Simulation summary

Compound, Symmetry, System, Method, Remark, Result
Cu2In2TeS3, "C2, No. 5", Cu-on-In antisite (Cu_In), r2SCAN with HSE06 band edges, further charges may be stable, number of singly occupied orbitals in the -1 charge state 1; number of singly occupied orbitals in the -2 charge state 0.00
Li8TaNb7O24, "R3, No. 146", interstitial H (H_i), r2SCAN with HSE06 band edges, -, number of singly occupied orbitals in the +1 charge state 0.00; number of singly occupied orbitals in the 0 charge state 1; number of singly occupied orbitals in the -1 charge state 0.00